Simulation summary

HSE06 ΔSCF on r2SCAN+rVV10 geometries run on amorphous SiO2 with 4.1 OH per nm², O atom (in a molecule with no bond to the surface; bonded to P; accepting 2 H bonds from O) of intact adsorbed BuPO3H2, coverage 0.69 per nm² (remark: its lab check passed, but had no case like this; one small patch, and a learned potential made the glass; the surface is metastable, as it has a lower form) finished: O 1s XPS peak position on a binding-energy scale zeroed at the adsorbate-free surface's vacuum level and calibrated with one measured line = 537.13 eV, XPS chemical shift of O 1s from the substrate component = -1.04 eV